Calculations on Ti<sub>4</sub>Ru<sub>5</sub>Al in P4/mmm (+2.4% strain applied along the [100] axis) with r2SCAN meta-GGA yield a mean atomic volume of 14.4 Å3/atom. Calculations on α-O (initial symmetry C2/c) with OFR2 yield a maximum local spin moment of 0.809 μ_B.